LDA gives Zn4P2S in P4/mmm (remark: doubtful) a density of electronic states g(E) within roughly 0.2 eV on either side of the Fermi level of 0.263 states/eV per atom.